We ran LAK on r2SCAN geometries on a Zn atom (bonded to 5 O at 1.93 to 2.49 Å) in amorphous oxide with a metal composition of In:Ga:Zn = 1:1:2 (quenched, defect-free, sample ID 5) (remark: such values missed their lab check; a learned potential made the glass) and found that its nuclear quadrupole coupling constant C_Q of ⁶⁷Zn is 20.0 MHz.

When wurtzite AlN with Sc on 33.3% of the cation sites, with the dopants filling adjacent basal planes in turn (stress-free, Al32Sc16N48 cell, uniform polarization reversal through the layered hexagonal structure) is calculated with GGA-PBEsol (remark: not checked against measurements), the transition-state energy for polarization switching, relative to the initial polar state is 69.5 meV per formula unit and the energy of the switched state relative to the initial state, with the dopant sites unchanged is -5.6 meV per formula unit.

We ran binary-encounter-Bethe (BEB) theory on Hartree-Fock orbitals with an ωB97M-V threshold on gaseous Ir(acac)3 (name: tris(acetylacetonato)iridium) (remark: not checked against measurements; Hartree-Fock's electronic state may differ from DFT's) and found that its ionization rate constant K_iz for Maxwellian electrons at T_e = 2 eV is 2.1e-15 m³/s, its ionization rate constant K_iz for Maxwellian electrons at T_e = 3 eV is 1.2e-14 m³/s, its ionization rate constant K_iz for Maxwellian electrons at T_e = 5 eV is 6.3e-14 m³/s and its ionization rate constant K_iz for Maxwellian electrons at T_e = 10 eV is 3.2e-13 m³/s.

We ran scalar-relativistic r2SCAN on a neutral S atom interacting with a neutral Sb atom in vacuum (b = 0 trajectory on the lowest electronic state found, as a function of relative translational energy) (remark: not checked against measurements) and found that its minimum internuclear distance at a collision energy of 1 eV is 1.765 Å, its minimum internuclear distance at a collision energy of 3 eV is 1.704 Å, its minimum internuclear distance at a collision energy of 10 eV is 1.566 Å, its minimum internuclear distance at a collision energy of 30 eV is 1.364 Å, its minimum internuclear distance at a collision energy of 100 eV is 1.074 Å and its minimum internuclear distance at a collision energy of 300 eV is 0.816 Å.

We ran LAK on r2SCAN geometries on an O atom (bonded to 2 In and 2 Zn; 2.60 Å from the defect) at an O vacancy holding two H (charge 0; as two H on metals; the missing O was bonded to 4 In; nearest metals In at 2.3 Å, In at 2.6 Å, In at 2.6 Å, In at 2.8 Å and Zn at 3.0 Å) in amorphous oxide of In and Zn in the atomic ratio 1:2 (remark: such values missed their lab check; a learned potential made the glass; the sign means little, as η is near 1) and found that its C_Q (e²qQ/h) of ¹⁷O is -2.43 MHz.

When a freestanding [111]-oriented nanowire, 0.49 nm in diameter, of Nb in Im-3m (3-atom repeat unit) is calculated with PBEsol on rescaled r2SCAN geometries (remark: this method missed its lab check on elements' work functions), the electron work function is 3.96 eV.

We ran optB88-vdW//rev-vdW-DF2 on the reaction Mo(cyclo[CCHCHCHCH])(Cp)* → Mo(Cp)* + cyclo[CCHCHCHCH]* on Mo(111) (remark: the same calculation in rev-vdW-DF2 missed its lab check) and found that its energy barrier for the surface reaction from the adsorbed initial state is 0.75 eV.

We ran r2SCAN+rVV10 on single Ir atom on suspended single-layer 1T-ZrS2 with one V_S in the top face (adsorbed from above, 47-atom sheet supercell) and found that its ε_HOMO relative to E_vac on the atom's side is -6.66 eV and its E_LUMO − E_vac (atom side) is -5.55 eV.

When the gas-phase reaction Sn(NEtMe)4 + NH3 → Sn(NH2)(NEtMe)3 + HNEtMe is calculated with ωB97M(2)//PBE0-D3(BJ) (remark: not checked against measurements; the barrier from the reactants' complex may be much higher), the H_TS − ΣH(separated reactants) at 298 K, one step is 38.7 kJ/mol.

We ran ωB97M-V//ωB97X-D3(BJ) on the gas-phase dissociative ionization e⁻ + NbMe → Nb + CH3⁺ + 2 e⁻ (remark: not checked against measurements) and found that its thermochemical reaction threshold ΔE(0 K) is 12.26 eV.

When the third transition state in the aqueous cleavage of the Si-Si bond of Si(SiH3)2(OH)-SiH3 (a cluster model of silicon) by OH⁻ with N(CH3)4⁺ (3 further explicit waters, etchant at 1 mol/L, its parts already together, associative path; at this point: H transfer) is calculated with ωB97M-V/SMD//B3LYP-D4, the q_IAO(central Si) is 1.05 e and the IAO partial charge of the leaving silicon atom is -0.06 e.

When Co substituting for Si at the Σ3 (112)[1-10] symmetric tilt grain boundary in fluorite CoSi2 (0.96 solute atoms per nm²) is calculated with LDA + Landauer transport (remark: the same calculation in r2SCAN missed its lab check on pure metals' clean boundaries; what a magnetic solute adds depends strongly on the functional; the functionals differ on the solute's moment; may not be converged), the added area-specific resistance vs. the undoped boundary is 0.020 fΩ m², the ASR (area-specific resistance) is 1.60 fΩ m², the average electron reflection coefficient is 56.8 % and the area-normalised Landauer conductance, G/A is 0.3542 ×10¹⁵ S/m².

When Cu migration by the interstitial mechanism in monoclinic HfO2 in P21/c (path: the lowest for long-range travel, charge +2) is calculated with r²SCAN (remark: a rival form or path lies close; the supercell may bias an open shell's anisotropy; it may have changed its form; not checked against measurements), the activation energy for migration under +2% biaxial strain in the (001) plane is 3.036 eV.

When an individual Cl2 molecule on an unsupported, one-atom-thick h-BN membrane perforated by removing one six-atom ring, with each of the 6 rim atoms bonded to one hydrogen atom is calculated with rev-vdW-DF2 on r2SCAN+rVV10 geometries (remark: r2SCAN+rVV10 missed its lab check on the few such cases measured; the molecule can also react with the sheet), the physisorption energy E_phys (negative if exothermic) is -0.310 eV.

We ran ωB97M-V/SMD//B3LYP-D4 on the second activated complex formed as H3PO4 acts with H3O⁺ to break the Si–O bond of Si(OSiH3)F2-OSiH3 (a cluster mimicking SiO2) in aqueous solution (3 further explicit waters, etchant at 1 mol/L, its parts already together, associative path; at this point: H transfer) and found that its WBI(Si–O_leaving) is 0.70, its q_IAO(central Si) is 1.98 e and its IAO partial charge of the leaving oxygen atom is -1.01 e.

We ran r²SCAN on a Ga atom (bonded to 4 O; 3.77 Å from the defect) at an O vacancy holding one H (charge -1; as H on metal; the missing O was bonded to 2 In and 1 Ga; nearest metals In at 1.9 Å, Ga at 2.1 Å, In at 2.3 Å, Zn at 2.7 Å and Zn at 3.2 Å) in amorphous In-Ga-Zn oxide (In:Ga:Zn = 2:1:1) (remark: such values missed their lab check; a learned potential made the glass; it may ionize in a larger cell; metals trap two of the electrons, and in HSE06 such forms are almost never as stable as charge +1) and found that its nuclear quadrupole coupling constant C_Q of ⁷¹Ga is -5.2 MHz and its quadrupole asymmetry parameter η is 0.31.

When W on Zr's site in ZrSi2 in Cmcm is calculated with r²SCAN, the relaxation volume in a 216-site supercell is -9.0 Å^3, the shortest defect–Si distance is 2.67 Å, the displacement of the W defect atom from its site center is 0.15 Å and the Bader charge on the W point-defect atom is 0.39 e.

When gaseous SnMe(NH2) (name: amido(methyl)tin) is calculated with CCSD(T)//ωB97X-D3(BJ) (remark: not checked against measurements), the vertical ionization potential is 8.36 eV, the adiabatic ionisation potential (AIP) is 8.08 eV, the VEA is 0.13 eV, the adiabatic electron affinity (EA_a) is 0.36 eV and the anion vertical electron detachment energy (VEDE) is 0.53 eV.

We ran ωB97M-V//ωB97X-D3(BJ) on the gas-phase dissociation c-C4H2F4⁺ (rearranged) → C4H2F3 (SMILES F[C]1C=CC1(F)F) + F⁺ (parent molecule: 3,3,4,4-tetrafluorocyclobutene) (remark: not checked against measurements) and found that its ΔE of dissociation at 0 K is 11.94 eV.

We ran r2SCAN+rVV10 on rescaled rev-vdW-DF2 geometries on Al(111) with one top-layer Al atom replaced by As (remark: the same calculation in rev-vdW-DF2 missed its lab check on pure metals) and found that its energy change on replacing one aluminum atom with arsenic drawn from gaseous AsH3 less 3/2 H2, the removed atom going to solid aluminum is -0.54 eV and its energy of the impurity at this site relative to the same kind of site 4.7 Å deep (negative means more stable here) is -0.55 eV.

We ran r²SCAN on In2Pt8As in P4/mmm (geometry optimized at the r²SCAN level) and found that its mean Fermi velocity v_F is 4.37 ×10⁵ m/s.

When the dipolar dissociation (DD) channel e⁻ + FSO3H → [OH]⁻ + [SO2F]⁺ + e⁻ (gas phase) (parent molecule: fluorosulfonic acid) is calculated with PBE0-D3(BJ)//ωB97X-D3(BJ) (remark: not checked against measurements), the thermochemical reaction threshold ΔE(0 K) is 12.95 eV.

We ran rev-vdW-DF2//r2SCAN+rVV10 on tricarbonyl(trimethylenemethane)ruthenium adsorbed on a full inhibitor layer of (dimethylamino)trimethylsilane (bound by SiMe3(NMe2) + H* → SiC3H9* + C2H7N; 2.8 per nm²) on native copper oxide modeled as Cu2O(100) with 5.6 bridging OH nm⁻² (simulation cell cross-section 1.43 nm²) (remark: not checked against measurements) and found that its molecular adsorption energy (negative if bound) is -0.28 eV.

We ran PBE0-D3(BJ)//ωB97X-D3(BJ) on the gas-phase ion-pair formation e⁻ + Ru(CO)(PMe3) → Ru(PMe3)⁻ + CO⁺ + e⁻ (remark: not checked against measurements; a ground state's spin is unsure) and found that its thermochemical reaction threshold ΔE(0 K) is 15.92 eV.